* CePr3Pm2N6 (C2/m): r²SCAN colour CIELAB (L*) 59, colour CIELAB (a*) -3, colour CIELAB (b*) -2, colour CIELAB (C*) 4
* ScMnCoP2 (I-4m2): r²SCAN colour CIELAB (L*) 71, colour CIELAB (a*) 0.00, colour CIELAB (b*) 1, colour CIELAB (C*) 1
* Ba3YSb2O9 (P-3m1): r²SCAN colour CIELAB (L*) 39, colour CIELAB (a*) 5, colour CIELAB (b*) 0.00, colour CIELAB (C*) 5
* MgGa9Al2 (P6/mmm): r²SCAN colour CIELAB (L*) 97, colour CIELAB (a*) 0.00, colour CIELAB (b*) 0.00, colour CIELAB (C*) 0.00
* LaPdSi2 (Cmcm): r²SCAN colour CIELAB (L*) 76, colour CIELAB (a*) 1, colour CIELAB (b*) 4, colour CIELAB (C*) 5
* Mn3Co2 (R-3m): r²SCAN colour CIELAB (L*) 79, colour CIELAB (a*) 1, colour CIELAB (b*) -1, colour CIELAB (C*) 2
* Sr3MgPd8 (R3m): r²SCAN colour CIELAB (L*) 79, colour CIELAB (a*) 2, colour CIELAB (b*) 5, colour CIELAB (C*) 5
* HfAlSi (Cmcm): r²SCAN colour CIELAB (L*) 78, colour CIELAB (a*) -1, colour CIELAB (b*) 0.00, colour CIELAB (C*) 1